DFT results

* Ti6PtIn (Pm-3), neutral C interstitial, 32-atom cell: r²SCAN average DOS within approximately ±0.4 eV of the Fermi level 1.022 states/eV per atom
* MnCaCl₄ (P2/m, monoclinic): r2SCAN+rVV10 (remark: doubtful) hole effective mass (harmonic mean over directions) 1.886 m_e
* RhHfGe(10-10) slab (P-62m, hexagonal), 17.0 Å film: HSE calculated band gap 0.00 eV
* Cu3AgZn2Ge2Se8 (C2): r²SCAN avg. distance from Ag to its 4 NNs 2.578 Å, avg. distance from Cu to its 4 NNs 2.403 Å
* Al₂NiPt(110) slab (Fm-3m, cubic), 6.3 Å film: GGA-PBEsol surface energy σ 1.48 J/m²
* AlAuTa₂(110) slab (P4mm, tetragonal), 10.1 Å film: r²SCAN average DOS within approximately ±0.2 eV of the Fermi level 0.575 states/eV per atom
* Sr2TiPd3As4 (P-4m2), neutral Ti-on-Pd antisite (5-fold site), 40-atom cell: DFT-LDA average DOS within approximately ±0.4 eV of the Fermi level 0.557 states/eV per atom
* HPbOI (C2/m, monoclinic), ultrathin sheet, 2 layers: HISS calculated band gap 3.21 eV
* Hg₃MgTe₄(11-20) slab (R3m, rhombohedral), 11.5 Å film: HSEsol calculated band gap 1.30 eV
* EuC₂ (europium dicarbide) (I4/mmm, tetragonal), (100) slab, 3.8 Å film: HSE highest spin moment of any atom 6.831 μ_B
* MoTaSi (P-62m, hexagonal), Sb_{Si} defect (6-fold site), 1 in 9: mBEEF (remark: doubtful: it includes the strain energy of another functional's geometry) substitutional energy 2.76 eV
* Ti₅Zr(10-10) slab (P-62m, hexagonal), 17.7 Å film: r²SCAN surface energy σ 2.11 J/m²